Calculated properties

| Compound | System | Theory | Remark | RA_doped − RA_clean [fΩ m²] | RA [fΩ m²] | Mean electron reflectivity [%] | G/A (Landauer) [×10¹⁵ S/m²] |
|---|---|---|---|---|---|---|---|
| sulfur at the Σ11 [1-10](113) symmetrical tilt grain boundary in body-centered cubic molybdenum | interstitial segregant, 1.01 atoms/nm² of boundary | LAK + Landauer transport | the same calculation in r2SCAN missed its lab check on pure metals' clean boundaries; may not be converged | -0.011 | 0.899 | 51.4 | 0.5717 |
| Mn on the Si site at the (011) twin boundary in MnP-type NiSi | solute coverage 1.51 atoms/nm² | r2SCAN + Landauer transport | this method missed its lab check on pure metals' clean boundaries; the solute hardly binds there; the solute's site lies off the boundary plane; what a magnetic solute adds depends strongly on the functional; may not be converged | 0.42 | 2.26 | 55.9 | 0.2480 |
| Mg substituting for Ru at the Σ3 (111)[1-10] symmetric tilt grain boundary in CsCl-type RuAl | 6.49 solute atoms per nm² | PBEsol + Landauer transport | the same calculation in r2SCAN missed its lab check on pure metals' clean boundaries; the solute changed the boundary's structure; may not be converged | 1.9 | 3.40 | 82.5 | 0.2426 |
| bcc W Σ5 (310)[001] symmetrical tilt grain boundary containing Cu | substitutional at W site, 6.3 solute atoms/nm² | r2SCAN + Landauer transport | this method missed its lab check on pure metals' clean boundaries; the solute changed the boundary's structure; the functionals differ widely on the added resistance; may not be converged | 0.17 | 1.31 | 53.2 | 0.4068 |
| Sc at the Σ5 CSL twist boundary on the (001) plane of fcc Cu | substitutional at Cu site, 3.13 solute atoms/nm² | LAK + Landauer transport | the same calculation in r2SCAN missed its lab check on pure metals' clean boundaries; may not be converged | 0.233 | 0.389 | 30.0 | 0.7716 |
| fluorine-containing Σ = 3 (111)[1-10] symmetrical tilt (coherent twin) boundary in face-centred cubic Al | substitutional at Al site, 1.21 solute atoms/nm² | PBEsol + Landauer transport | the same calculation in r2SCAN missed its lab check on pure metals' clean boundaries; the solute hardly binds there; the solute's site lies off the boundary plane; may not be converged | 0.056 | 0.188 | 21.7 | 1.153 |
| Ag impurity in a Σ3 [1-10](112) symmetric tilt boundary of FCC Ir | substitutional at Ir site, 1.38 solute atoms/nm² | LAK + Landauer transport | the same calculation in r2SCAN missed its lab check on pure metals' clean boundaries; may not be converged | 0.010 | 0.613 | 54.6 | 0.8905 |
| Ag at the symmetric tilt GB in hcp Ru with boundary plane (11-22) and tilt axis [1-100] | substitutional at Ru site, 4.23 solute atoms/nm² | r2SCAN + Landauer transport | this method missed its lab check on pure metals' clean boundaries; may not be converged | 0.217 | 0.609 | 50.6 | 0.8304 |
| θ-CuAl2 (211) twin boundary with Sn replacing Cu | solute coverage 1.36 atoms/nm² | r2SCAN + Landauer transport | this method missed its lab check on pure metals' clean boundaries; may include another fault beside the boundary; a lower, rearranged form isn't counted; may not be converged | 0.028 | 0.942 | 47.3 | 0.5015 |
| tin-containing Σ = 3 (111)[1-10] symmetrical tilt (coherent twin) boundary in face-centred cubic Rh | substitutional at Rh site, 3.2 solute atoms/nm² | LAK + Landauer transport | the same calculation in r2SCAN missed its lab check on pure metals' clean boundaries; the solute hardly binds there; the solute's site lies off the boundary plane; may not be converged | 0.231 | 0.299 | 40.1 | 1.341 |
| Mg substituting for Ni at the Σ3 (111)[1-10] symmetric tilt grain boundary in CsCl-type NiAl | 7.04 solute atoms per nm² | PBEsol + Landauer transport | the same calculation in r2SCAN missed its lab check on pure metals' clean boundaries; the solute changed the boundary's structure; may not be converged | 1.05 | 1.73 | 65.2 | 0.3767 |
| Ti on the Si site at the Σ9 (221)[1-10] symmetric tilt GB in CaF₂-type CoSi2 | solute coverage 2.36 atoms/nm² | PBEsol + Landauer transport | the same calculation in r2SCAN missed its lab check on pure metals' clean boundaries; the solute changed the boundary's structure; may not be converged | 0.58 | 2.48 | 67.0 | 0.2703 |